Computed values

| crystal | method | theoretical density [g/cm³] | density of states at the Fermi energy [per eV per atom] | expt. |
|---|---|---|---|---|
| hexagonal WSi$_2$ | GGA-PBEsol | 9.99 | 0.02 | density 10.12 g/cm³ (CrSi2 type (C40), X-ray density) |